Simulation summary

Q: What does RPBE give for W self-diffusion along the Σ9 (114)[1-10] symmetric tilt grain boundary in bcc W (remark: the same calculation in r2SCAN missed its lab check)?
A: The vacancy formation energy E_v^f (W) is 1.97 eV and the E^f_SIA (W) is 1.77 eV.